First-principles data

trigonal PtSe2Te2Ti [P3m1] was studied in rev-vdW-DF2, where its volume equals 24 Å³ per atom.

cubic Ca-Co compound Ca8Co [Fm-3m] (+0.75% [110] uniaxial strain) was studied in r²SCAN, where its volume equals 39 Å³ per atom.